Calculated properties

- Ga$_{3}$AlN$_{4}$ (#156): PET-OMat-S+D3(BJ) (machine-learned potential) formation energy from the elements -0.85 eV/atom
- Al$_{8}$Pt$_{3}$Ti (#21): LDA mean density of states in a window of roughly ±0.4 eV centred on E$_{F}$ 0.484 states/eV per atom
- Zn$_{4}$MgSe$_{3}$Te$_{2}$ (#160): PBEsol volume per atom 25.3 A^3/atom
- ZnNa$_{2}$SiO$_{4}$ (#20): LAK (remark: doubtful) harmonic average of the effective mass of holes over crystal directions 2.971 m₀
- Zn4SSe3 (Pmm2): rev-vdW-DF2 lattice parameter along the a axis 3.616 Å, b-axis length 3.633 Å, cell parameter along the c axis 12.66 Å, density 5.298 g/cm^3, average nearest-neighbor distance 2.511 Å
- stishovite (SiO$_{2}$) (#136): BLYP+D4 energy relative to the C2 phase 21.47 meV per atom
- Bi$_{2}$Mg$_{2}$Sr (#164), +2.4% axial strain along [11$\bar{2}$0] at fixed cross-section: PBEsol E$_{strain}$ 3.492 meV per atom, tension-positive uniaxial stress 1.580 GPa
- Al$_{2}$Ga$_{2}$InAs$_{5}$ (#44): SevenNet-l3i5 (machine-learned potential) (remark: without LO-TO splitting) highest phonon wavenumber at q = 0 (without LO–TO splitting) 342 cm-1
- InAlAsBi (#6), with the lattice vectors of InAlAsSb: PBE theoretical energy gap 0.00 eV
- antiperovskite Na$_{3}$OCl, -2% (001) biaxial strain: HSE06 theoretical lowest direct bandgap 3.883 eV
- RuScP (#189), +2% (0001) biaxial strain: PBE strain perpendicular to the (0001) plane -1.389 %
- CSi3 (P3m1), -0.5% uniaxial strain along [0001]: TPSS volume per atom 14.7 A^3/atom